According to r2SCAN with HSE06 band edges, the point defect F$_\text{S}$ in Cu$_2$CdGeTe$_2$S$_2$ (#5) has a transition level above valence band (+1/-1) of 0.63 eV and a transition level below conduction band (+1/-1) of 0.42 eV.
At the r2SCAN+U level, the (100) surface plane of BaNiF$_4$ (#36) (outermost layer a half layer of BaNiF$_4$, subsurface BaNiF$_4$) shows an outer atoms move out from slab middle (Ni) of -0.21 Å and an outer atoms move out from slab middle (Ba) of -0.11 Å.
According to r2SCAN+rVV10 with HSE06 band edges, the point defect V$_\text{Zn}$ in ordered Cd$_{0.875}$Zn$_{0.125}$Te (#216) (under the most favorable growth conditions for the defect) (remark: further charges may be stable) has a formation energy with Fermi level in mid gap of 0.89 eV.
At the r2SCAN level, the (010) surface plane of RuB$_2$ (#59) (outermost layer a half layer of Ru, subsurface B) shows a surface energy of 3.5 J/m².
According to r2SCAN with HSE06 band edges, S on Ge's site in In2GeS4 (Pnma) (in the growth that favours it most) (remark: further charges may be stable) has a formation energy with Fermi level in mid gap of 1.98 eV.
According to r2SCAN+rVV10, CuAuBr2Cl2 (C2/c) has a formation energy of -0.4 eV per atom.
At the r2SCAN with HSE06 band edges level, the point defect Zr$_\text{Y}$ in CaY$_2$S$_4$ (#62) (growth environment most conducive to this defect, lattice site 4c (0.35, 0.25, 0.3)) (remark: further charges may be stable) shows a formation energy with Fermi level in mid gap of -0.46 eV.
At the r2SCAN+rVV10 with HSE06 band edges level, Sr$_3$TeS$_2$ (#71) shows a p type limit above valence band of -0.39 eV and a n type limit below conduction band of -1.24 eV.
According to HSE06, C$_\text{N}$-S$_\text{N}$ in wurtzite GaN (remark: shallow levels aren't counted) has a highest stable charge of 1 e and a lowest stable charge of 0 e.
According to r2SCAN+rVV10 with HSE06 band edges, Sb on Al's site in Al2SbAs (I-42d) has a unpaired electrons (charge +2) of 0.00, a unpaired electrons (charge +1) of 1, a unpaired electrons (charge 0) of 0.00 and a unpaired electrons (charge -1) of 1.
At the r2SCAN+rVV10 with HSE06 band edges level, the point defect Sb$_\text{Sn}$ in Ag$_2$HgSnSe$_4$ (#31) (under the most favorable growth conditions for the defect) (remark: further charges may be stable) shows a formation energy with Fermi level in mid gap of 0.39 eV.
According to r2SCAN, the (10-10) surface plane of MgRu$_2$O$_6$ (#150) (outermost layer O, subsurface 2 O and MgRu) has a moment within spheres of topmost atoms (Ru) of 1.05 μB.